First-principles data

compound & space group & case & functional & remark & result & lab value \\
\hline
FeIr3 & Pm-3m & +1.6% uniaxial strain along [001], other dimensions held & BEEF-vdW & - & density of states within about 0.4 eV of the Fermi energy 1.132 states/eV per atom; largest local magnetic moment (spin contribution) 2.763 Bohr magnetons; strain energy per atom 4.438 meV atom⁻¹; uniaxial stress (+ tensile, − compressive) 6.346 GPa & - \\
La4BiS7 & P-4m2 & - & GAM & - & density of states within about 0.4 eV of the Fermi energy 0.317 states/eV per atom & - \\
PtAg15 & P-6m2 & - & optB88-vdW & - & density of states within about 0.4 eV of the Fermi energy 0.292 states/eV per atom & - \\
Sc4Te3Se & Cmmm & - & r²SCAN & - & density of states within about 0.4 eV of the Fermi energy 0.611 states/eV per atom & - \\
TaAlRu & Pmma & - & r2SCAN+D3(BJ)-ATM & - & density of states within about 0.4 eV of the Fermi energy 0.578 states/eV per atom & - \\
La5Nb2O12 & C2/m & +2.25% uniaxial strain along [100] & r²SCAN & - & density of states within about 0.4 eV of the Fermi energy 0.103 states/eV per atom; strain energy per atom 3.934 meV atom⁻¹; uniaxial stress (+ tensile, − compressive) 3.721 GPa & - \\
Cu10AlIn & P-62m & +2% biaxial strain in the (0001) plane & LAK & - & density of states within about 0.4 eV of the Fermi energy 0.275 states/eV per atom & - \\
HfV3O8 & C2/m & - & GGA-PBEsol & - & density of states within about 0.4 eV of the Fermi energy 0.538 states/eV per atom; spin polarization around the Fermi energy 87.86 %; largest local magnetic moment (spin contribution) 1.031 Bohr magnetons & - \\
AgSbTe & Pnma & - & r²SCAN & - & density of states within about 0.4 eV of the Fermi energy 0.123 states/eV per atom; Voigt–Reuss–Hill shear modulus 10.47 GPa; modulus of elasticity (Hill average) 28.86 GPa; Poisson's ratio (Voigt–Reuss–Hill average) 0.378; longitudinal wave speed c_L in a polycrystal 2.996 km/s; polycrystalline transverse sound velocity 1.327 km/s & - \\
MnPd3Ag4 & Immm & spins ferromagnetic & optB88-vdW & - & density of states within about 0.4 eV of the Fermi energy 0.325 states/eV per atom; spin polarization around the Fermi energy -19.34 %; largest local magnetic moment (spin contribution) 4.012 Bohr magnetons & - \\
ReNiSn & P-43m & at 20 GPa & MS0 & - & density of states within about 0.4 eV of the Fermi energy 0.790 states/eV per atom; spin polarization around the Fermi energy 4.05 %; largest local magnetic moment (spin contribution) 0.291 Bohr magnetons & - \\
Cd4Ag4Bi3Sb & I4mm & - & WC & - & density of states within about 0.4 eV of the Fermi energy 0.338 states/eV per atom & - \\
Ti6TaAl5 & P2/m & - & AM05 & - & density of states within about 0.4 eV of the Fermi energy 0.852 states/eV per atom & - \\
NbW3S5Te3 & P3m1 & +3% biaxial strain in the (0001) plane, other dimensions held & DFT-LDA & - & density of states within about 0.4 eV of the Fermi energy 0.261 states/eV per atom & - \\
Ba3Fe2CuO8 & Pmmm & - & r²SCAN & - & density of states within about 0.4 eV of the Fermi energy 0.169 states/eV per atom; spin polarization around the Fermi energy 23.53 %; largest local magnetic moment (spin contribution) 3.512 Bohr magnetons & - \\
Zr5Ge3 & P63/mcm & - & GGA-PBEsol & - & density of states within about 0.4 eV of the Fermi energy 0.536 states/eV per atom & - \\
Mg2Sn5S5Se2 & R3m & -2.4% biaxial strain in the (10-10) plane & GGA-PBEsol & - & density of states within about 0.4 eV of the Fermi energy 0.085 states/eV per atom; strain energy per atom 8.226 meV atom⁻¹; average in-plane stress (tensile positive) -2.421 GPa & - \\
Co2As & I4/mmm & - & r2SCAN-L & doubtful & density of states within about 0.4 eV of the Fermi energy 0.802 states/eV per atom & - \\
TaNb2WC4 & R3m & R3m order with 20% unlike pairs & HSE & - & density of states within about 0.4 eV of the Fermi energy 0.301 states/eV per atom & - \\
Rh4CuNiAl6 & C2/m & - & SOGGA11 & - & density of states within about 0.4 eV of the Fermi energy 0.411 states/eV per atom & - \\
Ta4CoNi3Si4 & Pmm2 & - & DFT-LDA & - & density of states within about 0.4 eV of the Fermi energy 0.444 states/eV per atom & - \\
TaCo & Pmma & - & GGA-PBEsol & - & density of states within about 0.4 eV of the Fermi energy 1.064 states/eV per atom & - \\
inverse spinel Fe3O4 & - & - & GGA-PBEsol & - & density of states within about 0.4 eV of the Fermi energy 0.507 states/eV per atom; spin polarization around the Fermi energy -67.14 %; largest local magnetic moment (spin contribution) 3.480 Bohr magnetons & ordered moment = 3.7 μB (powder, for Fe, 298 K, B (octahedral) site, room temperature uncertain) \\
NpSi3 & P4/mmm & +2.4% biaxial strain in the (001) plane & PBEsol+D3(BJ) & - & density of states within about 0.4 eV of the Fermi energy 1.106 states/eV per atom; largest local magnetic moment (spin contribution) 2.131 Bohr magnetons; strain energy per atom 16.01 meV atom⁻¹; average in-plane stress (tensile positive) 6.658 GPa & - \\